Computed values

Formula & Symmetry & System & Functional & Remark & Result \\
\hline
rhombohedral Fe₃CoSi₄ & R3 & neutral Si antisite on the Co site (Si_Co), 32-atom cell, from the pure elements & AM05 & doubtful: it includes the strain energy of another functional's geometry & E_form 1.68 eV \\
tetragonal WFeIr₆ & P4/mmm & Ag replacing Ir (Ag_Ir) (site 2 of 2), 1 in 24 & hybrid DFT (HSE06) & doubtful: it includes the strain energy of another functional's geometry & ΔE_sub 1.94 eV \\
cubic ordered KI₀.₂₅Cl₀.₇₅ & Pm3̄m & - & DFT (PBEsol) & - & average electron effective mass 0.41 m_0 \\
2H-niobium(IV) sulfide & - & vanadium replacing Nb, 1 in 8 & r2SCAN+D3(BJ) & doubtful: the cells may be in different spin or electronic states, so their differences needn't come from the stated change & ΔE_sub 0.32 eV \\
Nb2FePtSn2 & Fdd2 & Tl substituting for Sn, 1 in 8 & DFT (r2SCAN) & doubtful & M_tot per cell 1 μB \\
rhombohedral Sn₆CuAg₅ & R3̄ & - & PET-MAD-S 1.6 (machine-learned potential) & doubtful: the cell and its end members may not have kept one structure & energy of mixing ΔE_mix (reference states: SnCu and SnAg, both in space group P63/mmc) 2.938 meV per atom \\
CdInGaO4 & Cm & Ag substituting for Cd, 1 in 4 & PBEsol+D3(BJ) & - & theoretical occupied-unoccupied gap 0.000 eV \\
orthorhombic In₂Te & Cmcm & (0 1 0) surface plane, 6.5 Å film & r2SCAN+SOC & - & theoretical energy gap 0.00 eV \\
tetragonal Hf₄C₃N & P4/mmm & (1 1 0) surface plane, 9.2 Å film & SOGGA & doubtful: it includes the strain energy of another functional's geometry & surface formation energy 1.98 J m⁻² \\
KNaPH & P3m1 & (11-20) surface, 12.4 Å film & HISS & - & ionization potential (IP) 3.17 eV \\
tetragonal TiTaNbRu₃ & P4mm & (1 1 0) surface plane, 8.6 Å film & DFT (r2SCAN) & - & surface formation energy 2.52 J m⁻² \\
Y3Ag3Al8 & C2/m & Ge substituting for Al (5-fold site), 1 in 16 & BEEF-vdW & - & density of states N(E) averaged over approximately EF ± 0.4 eV 0.388 states/eV per atom \\